Calculated properties

## Ca2ScBiO6 [Fm-3m]
MACE-MPA-0 (machine-learned potential) results
E_form: -2.41 eV per atom

## Ge2NiP3 [Cm, no. 8]
AM05 results
remark: doubtful: it includes the strain energy of another functional's geometry
E_form: -0.12 eV per atom

## HfS4V [P-3m1, no. 164]
r2SCAN+D3(BJ)-ATM results
E_form: -1.43 eV per atom

## Ca2FeN2 [C2/m, no. 12]
r²SCAN results
remark: not the ground state
E_form: -0.82 eV per atom

## F5GeSb [P1, no. 1]
DFT-LDA results
remark: doubtful: it includes the strain energy of another functional's geometry
E_form: -2.35 eV per atom

## GaIr2U2 [P4/mbm, no. 127]
PET-OMat-S (machine-learned potential) results
E_form: -0.52 eV per atom

## In6PtRh2 [P-3m1, no. 164]
r²SCAN results
E_form: -0.32 eV per atom

## Pb6SSeTe4 [Cm, no. 8]
r²SCAN results
E_form: -0.55 eV per atom

## PbHg2Se2Te [P3m1]
SCAN+rVV10 results
E_form: -0.17 eV per atom

## OsTa2 [P-3m1, no. 164]
DFT-LDA results
remark: doubtful: it includes the strain energy of another functional's geometry
E_form: -0.15 eV per atom

## Ag3AuS6 [P1, no. 1]
TM results
remark: doubtful: it includes the strain energy of another functional's geometry
E_form: 0.18 eV per atom

## ZrTi3Pd4In2Sb2 [C2]
GGA-PBEsol results
E_form: -0.60 eV per atom

## AlMo4 [I4/m, no. 87]
RPA@r2SCAN results
E_form: -0.10 eV per atom

## La2Sn2O5Se2 [I4/mmm]
GGA-PBEsol results
E_form: -2.12 eV per atom

## monoclinic wolframite-type CuO4W
DFT-LDA results
remark: not the ground state; doubtful
E_form: -1.91 eV per atom
observed: CuO4W (P-1): formation enthalpy -1105 kJ/mol, or -1.9088 eV/atom (298 K)

## In2Sb5 [R-3m, no. 166]
PET-OMAD-S (machine-learned potential) results
E_form: 0.11 eV per atom